Simulation summary

r2SCAN+U gives Li2MnO2 in No. 73 a modulus of rigidity (G) of 48 GPa and a Young's modulus of 122 GPa.
DFT (PBEsol) gives Ca2NiSi3 in No. 69 a modulus of rigidity (G) of 50 GPa and a Young's modulus of 122 GPa.
DFT (PBEsol) predicts that Ba2Ti3TaAs4O2 in No. 65 has a modulus of rigidity (G) of 44 GPa and a Young's modulus of 113 GPa.
DFT (r2SCAN) gives Sc7Ta2N7 in No. 129 a modulus of rigidity (G) of 134 GPa and a Young's modulus of 330 GPa.
r2SCAN+rVV10 gives Sn3Te in No. 123 a modulus of rigidity (G) of 30 GPa and a Young's modulus of 75 GPa.
DFT (r2SCAN) predicts that Mn5AlB6 in P21/m has a modulus of rigidity (G) of 176 GPa and a Young's modulus of 418 GPa.
DFT (r2SCAN) gives ZnAlSbTe in Pmn21 a modulus of rigidity (G) of 28 GPa and a Young's modulus of 72 GPa.
r2SCAN+rVV10 predicts that MnW4(NO)(N3)23 in No. 1 has a modulus of rigidity (G) of 7 GPa and a Young's modulus of 18 GPa.
DFT (r2SCAN) gives LiRuO3 in C2/c a modulus of rigidity (G) of 33 GPa and a Young's modulus of 89 GPa.
DFT (r2SCAN) predicts that Mn4VN5 in No. 82 has a modulus of rigidity (G) of 53 GPa and a Young's modulus of 141 GPa.
DFT (r2SCAN) gives Ca24Mg7PtO32 in Fmmm a modulus of rigidity (G) of 80 GPa and a Young's modulus of 198 GPa.
DFT (r2SCAN) predicts that TaWFeCoGeSi in No. 1 has a modulus of rigidity (G) of 123 GPa and a Young's modulus of 312 GPa.
DFT (r2SCAN) gives Y3SiC in No. 63 a modulus of rigidity (G) of 53.2 GPa and a Young's modulus of 132 GPa.
r2SCAN+rVV10 gives LaB9 in No. 164 a modulus of rigidity (G) of 111 GPa and a Young's modulus of 272 GPa.
r2SCAN+rVV10 gives KY6O6 in No. 139 a modulus of rigidity (G) of 21 GPa and a Young's modulus of 55 GPa.
r2SCAN+rVV10 predicts that Ca2Y2O5 in No. 166 has a modulus of rigidity (G) of 63 GPa and a Young's modulus of 164 GPa.